Simulation summary

NbAs (I4$_{1}$md)
functional: HSE06+SOC
S (undoped, τ ∝ 1/DOS, 300 K): 40 μV K⁻¹
S (undoped, τ ∝ 1/DOS, 600 K): 31 μV K⁻¹
S (undoped, τ ∝ 1/DOS, 900 K): 24 μV K⁻¹